DFT results

HfSSe, neutral Se vacancy in a sheet, 36-atom cell, from the pure elements | DFT (LDA) | E<sub>form</sub>: 2.84 eV
zinc-blende Sn<sub>0.5</sub>Ge<sub>0.5</sub> | PET-OMAD-S (machine-learned potential) | average volume per atom: 28.5 A^3/atom
ordered Si<sub>0.5</sub>Ge<sub>0.5</sub> (P3m1), neutral copper at an interstitial site (Cu<sub>i</sub>), 32-atom host supercell, Ge-rich regime | vdW-DF-C09 (remark: doubtful: it includes the strain energy of another functional's geometry) | E<sub>form</sub>: 1.67 eV
FeNi3B2 (Fmm2), (110) surface, 5.4 Å film | DFT-PBEsol (remark: not the ground state) | density of states N(E) averaged over approximately E<sub>F</sub> ± 0.2 eV: 0.897 states/eV per atom | spin polarization P close to the Fermi level: -47.22 % | maximum local spin moment: 2.490 μ_B
CrMoCN (P-6m2), oxygen incorporated on the carbon sublattice (O<sub>C</sub>), 1/8 substitution | DFT-PBEsol | ΔE<sub>sub</sub>: -2.12 eV
hafnium tungsten nitride HfW<sub>5</sub>N<sub>6</sub> (P-31m), (10-10) facet, 13.0 Å thick film | DFT-PBE | WF: 4.21 eV
Na6SbPS8 (P-4) | revPBE | effective mass of electrons: 0.62 mₑ
Ge4SSeTe2 (Cm) | DFT-PBEsol | min. internuclear distance: 2.423 Å